formula; symmetry; case; functional; result
thorium nitride fluoride (ThNF); P4/nmm; temperature: 300; r²SCAN; "lattice thermal conductivity in its best direction at 300 K by the Boltzmann equation in r2SCAN 9.45 W/(m K); lattice thermal conductivity in r2SCAN at 300 K in the worst direction 3.59 W/(m K); ratio of the lattice thermal conductivity in r2SCAN at 300 K in the best direction to that in the worst 2.6; mean lattice thermal conductivity with one isotope of each element at 300 K by the Boltzmann equation in r2SCAN 7.51 W/(m K); mean width of the phonons, as a share of their frequency, in r2SCAN at 300 K 2.4 %; share of the lattice thermal conductivity that is tunnelling between modes at 300 K by the Boltzmann equation in r2SCAN 4 %"
Cs2SnSbAs; C2/m; temperature: 300; r²SCAN; "lattice thermal conductivity in its best direction at 300 K by the Boltzmann equation in r2SCAN 0.68 W/(m K); mean lattice thermal conductivity with one isotope of each element at 300 K by the Boltzmann equation in r2SCAN 0.43 W/(m K); share of the heat-carrying phonons' scattering that is by four-phonon collisions at 300 K by the Boltzmann equation in r2SCAN 16 %; free path beyond which half of the heat is carried at 300 K by the Boltzmann equation in r2SCAN 7.7 nm"